DFT results

compound & space group & system & method & remark & migration barrier for diffusion along [001] (without zero-point energy) [eV] & migration barrier for diffusion along [001] (with zero-point energy from r2SCAN) [eV] \\
\hline
Si$_{2}$Ti & Cmcm & migration of the Ar interstitial, along the migration path, Ar displaces a host Si atom and occupies its site & RPBE on rescaled r²SCAN geometries & not checked against measurements; the lowest interstitial has a host atom off its site, which may take a high barrier to reach; the small cell strains the interstitial, raising its energy; the small cell strains the saddle, raising its energy; one hop wasn't confirmed by a DFT saddle, so a barrier may be higher; a lower path may have been missed; reaching this path from the most stable site may cost more & 0.81 & 0.79 \\